First-principles data

Ge4Sc5 (space group Pnma, no. 62) by PBEsol -> formation energy per atom -0.91 eV/atom
Co9Sc2Th (space group R-3m, no. 166) by r2SCAN -> formation energy per atom -0.17 eV/atom
Fe5Si (space group P-3m1, no. 164) by r2SCAN -> plasma frequency anisotropy ωp,mid/ωp,max along the principal axes 1, total solar absorptance of a smooth, flat surface 39 %, visible light transmittance of a film 10 nm thick 29 %, Q_LSP (−ε′/ε″) at 633 nm 0.38, reflectance R at λ = 633 nm 61 %, polarization contrast in reflectance at 633 nm 2 points
strontium orthosilicate(1 1 3) surface (space group Cmc21, no. 36) by r2SCAN (remark: perhaps lowered by a distortion) -> surface energy σ 0.55 J m⁻²
MgSn(2 0 1) surface (space group P4/mmm, no. 123) by r2SCAN -> surface energy σ 0.49 J m⁻²
AgAs2In3Se2 (space group P-4m2, no. 115) by r2SCAN -> cell volume per atom 28.3 Å³/atom
Na4TiO4 (space group P-1) by HSE06 -> ε∞ 2.58, lowest optical phonon frequency at Γ 102 cm^-1, highest Γ-point phonon frequency including LO–TO splitting 825 cm^-1
AlCu2InS4 (space group I-4, no. 82) by r2SCAN+rVV10 -> r2SCAN phonon thermal conductivity in the a direction at 300 K from Boltzmann transport theory 7.43 W/m-K, b-axis lattice thermal conductivity at 300 K from the Boltzmann transport equation with r2SCAN 7.43 W/m-K, lattice thermal conductivity along [001] at 300 K obtained by solving the BTE with r2SCAN force constants 6.50 W/m-K, thermal-conductivity-weighted median phonon mean free path at 300 K from r2SCAN BTE calculations 176.0 nm, isotropic average of the lattice thermal conductivity tensor at 300 K without isotopic disorder (phonon Boltzmann equation, r2SCAN meta-GGA) 7.15 W/m-K, 4ph share of heat-carrying phonon scattering at T = 300 K in vdW-corrected r2SCAN 17.2 %
Bi3Te2S (space group P-3m1), (0001) surface by r2SCAN+rVV10 -> surface energy σ 0.15 J m⁻²
CeNi (space group Cmcm, no. 63) by r2SCAN, at 300 K with vibrations -> r2SCAN volume at 300 K including vibrational effects 20.67 Å³/atom
NbSe4Tl3 (space group I-43m, no. 217) by r2SCAN+rVV10 -> incompressibility 26 GPa
ZrTi3N (space group Cmcm) by r2SCAN, for the best-conducting or the mean polarisation (remark: above a zero of ε1 at 1.29 eV that is too damped to count) -> first plasmon energy Ep (best-conducting or mean polarisation) 13.47 eV